Simulation summary

La2FeAlO6 (I4/m, tetragonal) by r2SCAN+rVV10 (remark: not the ground state) → mean atomic volume 11 Å³/atom